GaAlS3 (space group C2/m, monoclinic)
functional: DFT-PBE
theoretical band gap: 1.31 eV